Calculated properties

Compound & Symmetry & System & Method & Remark & Result \\
\hline
potassium cadmium antimonide (KCdSb) & P4/nmm & Mn-for-Cd substitution & r2SCAN+rVV10 with HSE06 band edges & - & number of singly occupied orbitals in the 0 charge state 5 \\
Y2SiO5 & P21/c & Fe on Y's site, site 4e at 0.03 0.13 0.23 & r2SCAN with HSE06 band edges & - & number of singly occupied orbitals in the -3 charge state 2 \\
BaGeSi3O9 & P-6c2 & N on O's site, site 6k at 0.41 0.26 0.25 & r2SCAN with HSE06 band edges & - & number of singly occupied orbitals in the +2 charge state 1; number of singly occupied orbitals in the +1 charge state 0.00; number of singly occupied orbitals in the 0 charge state 1; number of singly occupied orbitals in the -1 charge state 0.00 \\
SSeZn$_{2}$ & P$\bar{4}$m2 & vacancy on the Zn sublattice & r2SCAN with HSE06 band edges & - & number of singly occupied orbitals in the +2 charge state 0.00; number of singly occupied orbitals in the 0 charge state 0.00; number of singly occupied orbitals in the -1 charge state 1; number of singly occupied orbitals in the -2 charge state 0.00 \\
cotunnite-type CaF$_{2}$ & - & vacancy on the F sublattice, site 4c at 0.48 0.25 0.84 & r2SCAN with HSE06 band edges & - & number of singly occupied orbitals in the +1 charge state 0.00; number of singly occupied orbitals in the 0 charge state 1; number of singly occupied orbitals in the -1 charge state 0.00 \\
Y2O2Te & I4/mmm & Mg on Y's site & r2SCAN with HSE06 band edges & further charges may be stable & number of singly occupied orbitals in the 0 charge state 1; number of singly occupied orbitals in the -1 charge state 0.00 \\
wurtzite AlN & P63mc & Ni on Al's site & r2SCAN with HSE06 band edges & - & number of singly occupied orbitals in the +2 charge state 1; number of singly occupied orbitals in the +1 charge state 2; number of singly occupied orbitals in the 0 charge state 3; number of singly occupied orbitals in the -1 charge state 2; number of singly occupied orbitals in the -2 charge state 1 \\
PbFCl-type ClNdO & - & interstitial O & r2SCAN with HSE06 band edges & - & number of singly occupied orbitals in the +2 charge state 0.00; number of singly occupied orbitals in the 0 charge state 0.00; number of singly occupied orbitals in the -1 charge state 1; number of singly occupied orbitals in the -2 charge state 0.00 \\
strontium chromium oxide (SrCrO$_{4}$) & I4$_{1}$/a & vacancy on the Sr sublattice & r2SCAN with HSE06 band edges & - & number of singly occupied orbitals in the +2 charge state 2; number of singly occupied orbitals in the 0 charge state 0.00; number of singly occupied orbitals in the -2 charge state 0.00 \\
magnesium zinc selenide (MgZn$_{7}$Se$_{8}$) & F$\bar{4}$3m & Se on the Zn site, site 4b at 0.5 0.5 0.5 & r2SCAN with HSE06 band edges & - & number of singly occupied orbitals in the +2 charge state 0.00; number of singly occupied orbitals in the +1 charge state 1; number of singly occupied orbitals in the 0 charge state 0.00; number of singly occupied orbitals in the -1 charge state 1; number of singly occupied orbitals in the -2 charge state 0.00 \\
Bi$_{6}$O$_{15}$P$_{2}$Zn & C2 & N-for-O substitution, site 4c at 0.18 0.69 0.85 & r2SCAN with HSE06 band edges & - & number of singly occupied orbitals in the +1 charge state 0.00; number of singly occupied orbitals in the 0 charge state 1; number of singly occupied orbitals in the -1 charge state 0.00 \\
tantalum palladium selenide (Ta$_{2}$Pd$_{3}$Se$_{8}$) & Pbam & Pd on the Ta site & r2SCAN with HSE06 band edges & - & number of singly occupied orbitals in the +1 charge state 0.00; number of singly occupied orbitals in the 0 charge state 1 \\
hafnium zirconium oxide (HfZrO$_{4}$) & P$\bar{1}$ & Al-for-Hf substitution & r2SCAN with HSE06 band edges & - & number of singly occupied orbitals in the +1 charge state 0.00; number of singly occupied orbitals in the 0 charge state 1; number of singly occupied orbitals in the -1 charge state 0.00 \\
strontium titanium oxide (SrTiO$_{3}$) & Imma & vacancy on the Ti sublattice & r2SCAN with HSE06 band edges & further charges may be stable; By its imaginary polar vibration the perfect crystal would distort at 0 K, and these numbers are for the undistorted form & number of singly occupied orbitals in the +2 charge state 0.00; number of singly occupied orbitals in the +1 charge state 1; number of singly occupied orbitals in the -4 charge state 0.00 \\
brannerite-type MgV2O6 & C2/m & V vacancy & r2SCAN with HSE06 band edges & - & number of singly occupied orbitals in the -3 charge state 0.00; number of singly occupied orbitals in the -4 charge state 1 \\
SrGa2Ge2O8 & P21/c & F on O's site, site 4e at 0.42 0.2 0.58 & r2SCAN with HSE06 band edges & - & number of singly occupied orbitals in the +1 charge state 0.00; number of singly occupied orbitals in the 0 charge state 1; number of singly occupied orbitals in the -1 charge state 0.00 \\
potassium gold phosphide (K$_{2}$AuP) & Cmcm & Ba-for-Au substitution & r2SCAN+rVV10 with HSE06 band edges & - & number of singly occupied orbitals in the +1 charge state 0.00; number of singly occupied orbitals in the 0 charge state 1 \\
As$_{4}$CdGe$_{2}$Mg & I$\bar{4}$ & vacancy on the As sublattice & r2SCAN+rVV10 with HSE06 band edges & - & number of singly occupied orbitals in the +1 charge state 0.00; number of singly occupied orbitals in the 0 charge state 1; number of singly occupied orbitals in the -1 charge state 0.00 \\
strontium indium oxide (Sr$_{2}$In$_{2}$O$_{5}$) & C2/m & N-for-O substitution, site 4i at 0.35 0 0.08 & r2SCAN with HSE06 band edges & - & number of singly occupied orbitals in the +1 charge state 2; number of singly occupied orbitals in the 0 charge state 1; number of singly occupied orbitals in the -1 charge state 0.00 \\
tetragonal Ba$_{2}$O$_{6}$TaY & - & Ba on the Y site & r2SCAN with HSE06 band edges & further charges may be stable & number of singly occupied orbitals in the +1 charge state 0.00; number of singly occupied orbitals in the 0 charge state 1; number of singly occupied orbitals in the -1 charge state 0.00 \\
Cu$_{2}$MgS$_{3}$SeSi & Cm & vacancy on the Si sublattice & r2SCAN with HSE06 band edges & further charges may be stable & number of singly occupied orbitals in the +2 charge state 0.00; number of singly occupied orbitals in the +1 charge state 1; number of singly occupied orbitals in the 0 charge state 0.00; number of singly occupied orbitals in the -1 charge state 3; number of singly occupied orbitals in the -2 charge state 2; number of singly occupied orbitals in the -3 charge state 1 \\
BrO$_{4}$Y$_{3}$ & Cmcm & interstitial Br & r2SCAN with HSE06 band edges & - & number of singly occupied orbitals in the +1 charge state 0.00; number of singly occupied orbitals in the 0 charge state 1; number of singly occupied orbitals in the -1 charge state 0.00 \\
potassium scandium fluoride (KSc$_{2}$F$_{7}$) & Cmmm & interstitial Sc & r2SCAN with HSE06 band edges & further charges may be stable & number of singly occupied orbitals in the +3 charge state 0.00; number of singly occupied orbitals in the +2 charge state 1; number of singly occupied orbitals in the +1 charge state 0.00 \\
Ge$_{2}$Lu$_{2}$O$_{7}$ & P$\bar{1}$ & vacancy on the Lu sublattice, site 2i at 0.23 0.45 0.24 & r2SCAN with HSE06 band edges & further charges may be stable & number of singly occupied orbitals in the +3 charge state 0.00; number of singly occupied orbitals in the +2 charge state 1; number of singly occupied orbitals in the +1 charge state 0.00; number of singly occupied orbitals in the 0 charge state 1; number of singly occupied orbitals in the -1 charge state 2; number of singly occupied orbitals in the -2 charge state 1 \\
F$_{4}$MoO$_{2}$Rb$_{2}$ & Ama2 & O on the F site, site 4b at 0.25 0.02 0.46 & r2SCAN with HSE06 band edges & further charges may be stable & number of singly occupied orbitals in the +1 charge state 0.00; number of singly occupied orbitals in the 0 charge state 1; number of singly occupied orbitals in the -1 charge state 0.00 \\
sodium cadmium uranium nitride (Na$_{4}$CdU$_{3}$N$_{8}$) & R$\bar{3}$m & vacancy on the N sublattice, site 18h at 0.15 0.85 0.1 & r2SCAN with HSE06 band edges & - & number of singly occupied orbitals in the +3 charge state 0.00; number of singly occupied orbitals in the +2 charge state 1; number of singly occupied orbitals in the +1 charge state 0.00; number of singly occupied orbitals in the 0 charge state 1 \\
chalcopyrite AsGa$_{2}$P & - & interstitial P & r2SCAN with HSE06 band edges & - & number of singly occupied orbitals in the +1 charge state 0.00; number of singly occupied orbitals in the 0 charge state 1; number of singly occupied orbitals in the -1 charge state 0.00 \\
MgTa2O6 & Pbcn & interstitial Ta & r2SCAN with HSE06 band edges & further charges may be stable & number of singly occupied orbitals in the +5 charge state 0.00; number of singly occupied orbitals in the +3 charge state 0.00; number of singly occupied orbitals in the +2 charge state 1; number of singly occupied orbitals in the +1 charge state 0.00; number of singly occupied orbitals in the 0 charge state 1; number of singly occupied orbitals in the -1 charge state 0.00 \\
copper titanium telluride (Cu$_{2}$TiTe$_{3}$) & C2/m & Mg-for-Cu substitution, site 4i at 0.05 0 0.15 & r2SCAN with HSE06 band edges & - & number of singly occupied orbitals in the +1 charge state 0.00; number of singly occupied orbitals in the 0 charge state 1 \\
potassium zinc arsenide (K$_{4}$ZnAs$_{2}$) & R$\bar{3}$m & As on the Zn site & r2SCAN+rVV10 with HSE06 band edges & - & number of singly occupied orbitals in the +1 charge state 0.00; number of singly occupied orbitals in the 0 charge state 1 \\
Al$_{2}$Cu$_{2}$Se$_{3}$Te & C2 & H interstitial defect & r2SCAN with HSE06 band edges & - & number of singly occupied orbitals in the +1 charge state 0.00; number of singly occupied orbitals in the 0 charge state 1; number of singly occupied orbitals in the -1 charge state 0.00 \\
lanthanum zirconium oxide (La$_{4}$Zr$_{3}$O$_{12}$) & P1 & La on the Zr site, site 1a at 0.84 0.7 0.46 & r2SCAN with HSE06 band edges & further charges may be stable & number of singly occupied orbitals in the +1 charge state 0.00; number of singly occupied orbitals in the 0 charge state 1; number of singly occupied orbitals in the -1 charge state 0.00 \\